Within GW (G0W0 from PBEsol), ZnBi2TiO6 [R3] is found to have a calculated bandgap of 3.92 eV. AgIrS2 [P-3m1, #164] was studied in HISS, where its calculated bandgap equals 1.96 eV.